Calculated properties

transition-state theory on r2SCAN+rVV10 gives the reaction AsH3(g) + Cl* → AsH2* + HCl(g) (exchange with a surface group; the two bonds swap partners) at a surface Ge atom on Ge(111) surface with Cl termination (in-plane supercell area 1.25 nm²) (remark: not checked against measurements) a log₁₀ of the rate of crossing the barrier from the gas, per free site, in s⁻¹, at p = 1 Torr and T = 300 °C of -10.8, a log₁₀ of the rate of crossing the barrier from the gas, per free site, in s⁻¹, at p = 1 Torr and T = 400 °C of -8.9 and a log₁₀ of the rate of crossing the barrier from the gas, per free site, in s⁻¹, at p = 1 Torr and T = 500 °C of -7.5. r2SCAN+rVV10 gives single Re atom on free-standing monolayer 1H-WSe₂ with a single W vacancy (remark: this method missed its lab check) a most favourable site energy per Re atom relative to bulk Re of -3.99 eV and a most favourable site energy, adatom on the perfect sheet taken as zero of -11.12 eV. harmonic transition-state theory on r2SCAN+rVV10//rev-vdW-DF2 gives the H-elimination step cyclo[C(CH₂CH₃)CH(O)CHCHCHCH]* → cyclo[C(CH₂CH₂)CH(O)CHCHCHCH]* + H* on an Ru(101̄5) slab (remark: the same calculation in rev-vdW-DF2 missed its lab check on barriers) a log10 of the rate constant of the forward reaction in s⁻¹ at 200 °C of 9.2, a log10 of the rate constant of the forward reaction in s⁻¹ at 300 °C of 9.8, a log10 of the rate constant of the forward reaction in s⁻¹ at 400 °C of 10.2 and a log10 of the site-normalized backward rate constant in s⁻¹ at unit coverages, 300 °C of 5.5. HSE06-D3(BJ)//r2SCAN+rVV10 predicts that the reaction O-H* + Ru(tmm)(CO)3 → O-Ru(CO)3(tmm·H)* (Ru(tmm)(CO)3 = tricarbonyl(trimethylenemethane)ruthenium) at a full inhibitor layer of (dimethylamino)trimethylsilane (bound by SiMe3(NMe2) + H* → SiC3H9* + C2H7N; 2.7 per nm²) on amorphous Al₂O₃ with 7.2 OH/nm² (in-plane cell area 1.11 nm²) (remark: not checked against measurements; one patch of a glass that a learned potential made; the slab has a lower form) has an energy of the transition state with respect to the separated reactants of 2.23 eV, a ΔE‡ (from the adsorbed state) of 2.93 eV, an inhibitor-induced shift in transition-state energy (inhibited minus uninhibited surface, each at its best site) of 1.57 eV and a ΔE, separated reactants → adsorbed products of 1.32 eV. r2SCAN + Boltzmann transport gives Si-terminated fluorite-structure NiSi₂(111) with 7.3 × 10¹⁴ N atoms/cm², randomly deposited and then annealed (2-sample average, termination cut with the top plane 0.78 Å above the next (Ni) plane, 151 Å² surface supercell) (remark: this method missed its lab check on pure metals) a degree of diffuse electron scattering, 1 - p (0 when purely specular) of 0.715 and a dρ/d(1/t) per surface in the thick-film limit of 21.68 μΩ cm nm. HSE06 (partly with r2SCAN force constants) + T-matrix and Boltzmann transport predicts that Li on C's site in 4H-SiC [P63mc] (4H polytype, quasi-cubic (k) C site, charge -1, Li relaxed off the site, like an interstitial beside a vacancy, no free-carrier scattering, 1e20 defects/cm³, averaged over directions) (remark: the same calculation in r2SCAN missed its lab check on dopants that give free carriers; the defect's scattering is probably a little low; from a small supercell, whose images affect the defect strongly) has a lattice thermal conductivity κL at 300 K for a boundary mean free path of 20 nm of 21.9 W/mK, a lattice thermal conductivity κL at 300 K for a boundary mean free path of 100 nm of 44.2 W/mK and a lattice thermal conductivity κL at 300 K for a boundary mean free path of 1000 nm of 90.9 W/mK. r2SCAN+rVV10 predicts that a cluster of 3 Ag atoms on TiN(111) where the next N layer is replaced in full by O (best structure from the search, no reaction with the substrate) (remark: this method missed its lab check; an idealized termination) has an energy per atom to break the cluster up completely into isolated adatoms on the surface of 0.59 eV, a dissociation energy for loss of one atom as an isolated adatom of 1.54 eV, an E/atom above the bulk metal of 1.29 eV and a cluster binding energy per atom with respect to atoms in vacuum (> 0 if bound) of 1.88 eV. ωB97M-V//ωB97X-D3(BJ) predicts that the gas-phase dissociative ionization e⁻ + TiMeCl3 → TiCl3 + CH3⁺ + 2 e⁻ (remark: not checked against measurements) has an Eth (thermochemical, 0 K) of 11.84 eV. HSE06 on r2SCAN+rVV10 geometries predicts that antipolar orthorhombic Pbca ZrO₂ with a gadolinium cation fraction of 12.5% and a compensating oxygen-vacancy concentration of 3.12% of O sites (fully relaxed, single Zr₂₈Gd₄O₆₂ SQS) (remark: not checked against measurements; a more distorted form of the stress-free polar phase is lower; 4f levels left out) has a HOMO energy relative to the polar Pca2_1 phase, anion-aligned of -0.06 eV and a conduction band minimum relative to that of the polar Pca21 phase (aligned at the anions) of 0.13 eV. r2SCAN+rVV10//rev-vdW-DF2 predicts that the elementary step SiHCl* + * → SiH* + Cl* on Mo₅Si₃(110) with Si termination (remark: the same calculation in rev-vdW-DF2 missed its lab check) has an activation barrier relative to the adsorbed reactant of 0.87 eV. DFT-HSE06 predicts that a substitutional fluorine impurity (F_O) in amorphous InGaZnO₄ (on a threefold O site with In neighbors at 2.05, 2.06 and 2.12 Å in the pristine host, Fermi energy at the conduction band edge, with respect to ½F₂ and ½O₂) (remark: a learned potential made the glass; not checked against measurements; one site in one model) has a formation energy in charge state +1 of -0.74 eV. LAK + Landauer transport predicts that a melt-quenched TaN interlayer about 10 Å thick between bcc W(110) electrodes (min. energy over 3 small samples, stack read from bottom to top, orientation relationship: close-packed rows parallel) (remark: the same calculation in r2SCAN missed its lab check on sharp joins of pure metals; a learned potential made the glass) has a RA of 6.29 fΩ m², an electron reflection coefficient R (mean) of 81.5 % and a conductance per area from the Landauer formula of 0.1296 ×10¹⁵ S/m².